Q: What does r2SCAN give for the (100) surface of KBiP2S6 (P21) (ending in S over S)?
A: The outer atoms move out from slab middle (S) is -0.05 Å.

Task: estimate the r2SCAN result for the (111) surface plane of cubic yttrium indium nitride (Y$_{6}$In$_{2}$N) (Fm$\bar{3}$m) (Y$_{3}$In-terminated, with N beneath).
Answer: outer atoms move out from slab middle (Y) 0.04 Å and outer atoms move out from slab middle (In) -0.11 Å

Q: What does r2SCAN give for the (10$\bar{1}$0) surface plane of hexagonal iron nickel phosphide (FeNiP) (P$\bar{6}$2m) (Fe-terminated, with P beneath)?
A: The outer atoms move out from slab middle (Fe) is -0.22 Å.

Task: estimate the r²SCAN+U result for the (001) surface plane of monoclinic yttrium cobalt fluoride (Y$_{2}$CoF$_{8}$) (C2/m) (terminated by half a plane of Co, with F beneath).
Answer: outer atoms move out from slab middle (Co) -1.11 Å

Task: estimate the r2SCAN result for the (10$\bar{1}$1) surface plane of NZP-type CdZr$_{4}$(PO$_{4}$)$_{6}$ (O-terminated, with O, P, O, O and Zr beneath).
Answer: outer atoms move out from slab middle (O) -1.27 Å

Task: estimate the r2SCAN result for the (001) surface plane of tetragonal Sr$_{2}$Au$_{4}$Ge$_{3}$Si (P$\bar{4}$m2) (terminated by half a plane of Au, with Ge beneath).
Answer: outer atoms move out from slab middle (Au) -0.51 Å

Task: estimate the r2SCAN result for the (111) surface of C15 CaAl2 (Fd-3m) (ending in half a plane of Al over Ca).
Answer: outer atoms move out from slab middle (Al) -0.19 Å

Task: estimate the r2SCAN result for the (101) surface of ZrTa2N (P4/nmm) (ending in Zr over Ta).
Answer: outer atoms move out from slab middle (Zr) -0.25 Å

Task: estimate the r2SCAN result for the (210) surface of cubic BaSnO3 (Pm-3m) (ending in half a plane of BaO over SnO2).
Answer: outer atoms move out from slab middle (O) -0.08 Å and outer atoms move out from slab middle (Ba) -0.18 Å

Task: estimate the r2SCAN result for the (11$\bar{1}$) surface plane of monoclinic Pb$_{3}$(PO$_{4}$)$_{2}$ (C2/c) (O-terminated, with PbO$_{3}$ beneath).
Answer: outer atoms move out from slab middle (O) -0.18 Å

Q: What does r2SCAN give for the (01$\bar{1}$2) surface plane of rhombohedral samarium copper oxide (SmCuO$_{2}$) (R$\bar{3}$m) (O-terminated, with SmCu beneath)?
A: The outer atoms move out from slab middle (O) is -0.15 Å.

Q: What does r²SCAN+U give for the (010) surface of Ca2Co3O8 (P-1) (ending in O over O and Ca)?
A: The outer atoms move out from slab middle (O) is -0.23 Å.